Calculated properties

According to rev-vdW-DF2, AlBr2(a) → AlBr(a) + Br(a) on the Mo(110) facet (remark: this method missed its lab check; no saddle, as the path falls straight to the products; the top lies below the separated reactants or products) has a barrier along the proposed path, relative to the adsorbed reactant of -0.04 eV.